conversion of adsorbed C2H5 and adsorbed oxygen into adsorbed CH3CH and adsorbed OH on Ir(100)
functional: r²SCAN+rVV10//rev-vdW-DF2
remark: the same calculation in rev-vdW-DF2 missed its lab check
Ea relative to separately adsorbed reactants: 0.56 eV

clean In0.5Ga0.5As(110) surface, etch step *AsH + HCl(g) → Cl (on 1 In) + *AsH-H (HCl splitting its H-Cl bond; once the site has reacted with 1 HCl), computational cell spanning 1.46 nm² in the surface plane
functional: r²SCAN+rVV10
remark: not checked against measurements; a barrierless path may exist; the alloy is an ordered stand-in
activation energy Ea with respect to the adsorbed reactant state: 0.89 eV
ΔETS vs. isolated reactants: 0.09 eV
backward barrier: 0.54 eV

Ge(100)-(2×1), with one OH and one H on each dimer, and every OH on the same side of the row, N atom (in C4H12NSi; bonded to 2 C and Si; accepting an H bond from O) of the adsorbed product of the step O-H* + SiH2(NEt2)2 → O-SiH2(NEt2)* + HNEt2, coverage 0.78 per nm²
functional: r²SCAN+rVV10
remark: the product may have lower forms
length of the shortest nitrogen–carbon bond: 1.47 Å
maximum N–C bond length: 1.48 Å
d_N-Si: 1.75 Å
H···A hydrogen-bond length (accepted from O): 1.81 Å
height relative to the topmost heavy atom of the surface before adsorption: 1.7 Å

monoclinic P21/c ZrO2 with 6.25% cation-site Mg doping and 3.12% of O sites vacant for charge compensation, coherent with the (001) plane of the polar phase at 0% biaxial strain, in its own most stable orientation, one SQS supercell (Zr30Mg2O62)
functional: r²SCAN+rVV10
σin-plane, mean (+ tensile, − compressive): -0.7 GPa

adlayer of atomic Cu on Al/Cu-terminated θ-CuAl2(101), 1.41 nm² of surface per periodic cell
functional: r²SCAN+rVV10//rev-vdW-DF2
remark: not checked against measurements; the surface itself rearranges
average formation energy per adsorbate with respect to solid Cu, 6.4 adsorbates/nm²: -0.15 eV
average formation energy per adsorbate with respect to solid Cu, 23.4 adsorbates/nm²: 0.09 eV

tetragonal O3SrTi, Tc replacing Ti (Tc_Ti), charge +1, spin 1, about C1 symmetry, nucleus: O with 2 Ti at 1.87 to 2.04 Å and 2 Sr at 2.73 Å, 4.37 Å from the atom with the most spin, mean of 2 alike
functional: DD-PBE0 on HSE06 geometries
remark: some of the distortion may be the host's own
isotropic ¹⁷O hyperfine constant A_iso: -0.52 MHz
uniaxial hyperfine constant b of the oxygen-17 nucleus (A∥ = a + 2b): -0.62 MHz
¹⁷O quadrupole coupling constant: -0.84 MHz
net spin within the atom's Voronoi cell: 0.007 electrons

reaction TaF5* + H* → TaF4* + HF* on Al-terminated Al3Ta(110) precovered with 17.2 H per nm², 1.4 nm² of surface per periodic cell
functional: RPBE//rev-vdW-DF2
remark: the barrier may be too high, as the path starts above the reactants' lowest state; the surface itself rearranges; the layer rearranges into a higher form than its reference, and a lower one may exist; the search may have missed a lower arrangement of the layer; may include a further rebuilding of the surface; only an estimate, as no saddle converged; it binds differently on the clean surface
transition-state destabilization relative to the clean surface, both energies referenced to the gas (positive = less stable): 2.84 eV

bilayer of BiTeI (Te-Bi-I from the bottom) in AbC AbC stacking, bottom-up stacking notation, uppercase anions
functional: HSE06 on r²SCAN+rVV10 geometries
remark: not checked against measurements
calculated bandgap energy: 1.7 eV

(0001) surface of AlN with three fluorine atoms for every four outermost aluminum atoms, Al atom (bonded to 2 C and Cl, and to F of the surface) of intact adsorbed AlMe2Cl, θ = 1.00 nm⁻²
functional: HSE06 ΔSCF on r²SCAN+rVV10 geometries
remark: its lab check passed, but had no case like this; the slab has an unscreened polarization field; the slab's own field lowers the top's lines by roughly 0.55 eV against the substrate's; at best metastable, as a reacted form is lower; a bond of the surface opens
binding energy offset of the aluminum 2p3/2 photoemission peak from the substrate's own peak: 1.12 eV

CHN(C)CHCHN* dissociation into CHCHN* and CHNC* on the Co/Si-terminated CoSi2(110) surface
functional: harmonic transition-state theory on r²SCAN+rVV10//rev-vdW-DF2
remark: the same calculation in rev-vdW-DF2 missed its lab check on barriers; the surface itself rearranges; the barrier may be far too high, as the path may not begin at the reactant's lowest pose
log10 of the rate constant of the forward reaction in s⁻¹ at 200 °C: 5.7
log10 of the rate constant of the forward reaction in s⁻¹ at 300 °C: 7.1
log10 of the rate constant of the forward reaction in s⁻¹ at 400 °C: 8.1

SiH2CH3_ad on the NiSi(111) facet terminated by both Ni and Si and already bearing PF3 at a surface density of 2.6 nm⁻², 1.16 nm² of surface per periodic cell
functional: rev-vdW-DF2
remark: the layer rearranges into a higher form than its reference, and a lower one may exist
total net Bader charge summed over the adsorbate atoms: 0.19 e
adsorption-induced work function change: -0.19 eV
highest harmonic wavenumber of the adsorbate: 3042 cm⁻¹

single Ir adatom on monolayer h-BN under 1.5% of biaxial tension
functional: rev-vdW-DF2
remark: the same calculation in r2SCAN+rVV10 missed its lab check on metal adatoms; functionals disagree on its spin
adsorption energy referenced to the isolated gas-phase atom (negative if bound): -1.415 eV

monoclinic O2Zr, La–Nb defect pair (La_Zr–Nb_Zr), charge +1, spin 1/2, about C1 symmetry, nucleus: Zr with 7 O at 2.01 to 2.50 Å, 2.21 Å from the atom with the most spin
functional: PBEsol on HSE06 geometries
remark: a lower, rearranged state exists
⁹¹Zr nuclear quadrupole coupling constant (NQCC): -53.5 MHz
net spin within the atom's Voronoi cell: -0.011 electrons

(101)-oriented alpha-cristobalite SiO2 with a silanol number of 4.9 OH/nm2 (all single silanols), reaction O-Ge(OEt)3* + Se(SiMe3)2 → O-Ge(OEt)2(Se(SiMe3))* + SiMe3(OEt) (ligand swap with a co-reactant; following O-H* + Ge(OEt)4 → O-Ge(OEt)3* + EtOH; the grafted Ge is bonded to one O of the surface), calculated in a cell of 1.63 square nanometers
functional: HSE06-D3(BJ)//r²SCAN+rVV10
slab LUMO energy relative to vacuum after the reaction step (any gaseous product removed): -0.96 eV

hexagonal NNb [#187], Sn diffusion via vacancies, substitutional on the Nb site, paired with a Nb vacancy, chemical potentials limited by the elemental phases or spontaneous vacancy formation, competing compounds neglected
functional: optB86b-vdW on r²SCAN geometries
remark: the same calculation in r2SCAN missed its lab check; diffusion in real samples may be far faster
activation energy of diffusion with equilibrium vacancies, Nb-rich: 6.55 eV
activation energy of diffusion with equilibrium vacancies, N-rich: 3.88 eV

Si-N bond breaking by H2O (aqueous, Si3N4 cluster model Si(NH2)2(OH)-NHSiH3), associative mechanism in pure water, 4 extra explicit H2O, alternative to the lowest-energy path found
functional: ωB97M-V/C-PCM//B3LYP-D4
remark: this method missed its lab check; ωB97M-V's Si-N barriers are far below those from measured etch rates
free energy of activation ΔG_act (25 °C, max. rise from reactants or any prior minimum): 69.1 kJ/mol